Simulation summary

compound; space group; method; result; observed
YNi6Si6; No. 125; r²SCAN; total magnetic moment per atom 0.00 Bohr magnetons per atom; -
Pt14CuGe; No. 123; r²SCAN; total magnetic moment per atom 0.00 Bohr magnetons per atom; -
AcFe9Si4; P63/mmc; r²SCAN; bulk modulus B 125 GPa; -
TaSi4N7; F-43m; HSE06; "calculated minimum direct energy gap 3.00 eV; bandgap calculated with spin–orbit coupling (SOC) 2.91 eV"; -
CsAlW2O8; Cmcm; r²SCAN; high-frequency dielectric constant ε_∞ (r2SCAN) 3.72; -
YSc3O6; No. 206; HSE06; calculated bandgap energy 5.43 eV; -
Li7BiTe2; No. 139; r2SCAN+rVV10; "ρ 4.04 g/cm3; formation energy ΔE_cp relative to the most competing phases 16 meV atom⁻¹; atomization energy per atom 2.83 eV atom⁻¹"; -
defect chalcopyrite CdGa2Se4; -; r2SCAN+rVV10; "ρ 5.28 g/cm3; formation energy ΔE_cp relative to the most competing phases -18 meV atom⁻¹; atomization energy per atom 3.33 eV atom⁻¹"; density 5.32 g/cm³ (defect chalcopyrite)